Formula & System & Method & Remark & log10 of the uptake rate ratio, TiN(100) versus Al2O3, 250 °C \\
\hline
bare TiN(100) vs. a-Al2O3, σ(OH) = 7.2 nm⁻² & initial uptake of MoO2Cl2 after the inhibitor 1,2,4-triazole (100 Pa; a full layer wherever it stays), precursor at 10 Pa & transition-state theory on optB88-vdW//r2SCAN+rVV10 (no better than guessing on published processes) & r2SCAN+rVV10 missed its lab check on sticking probabilities; first steps on ideal surfaces, not a film's selectivity; one patch of a glass that a learned potential made; the slab has a lower form; this approach missed its lab check on selectivity & -14.3 \\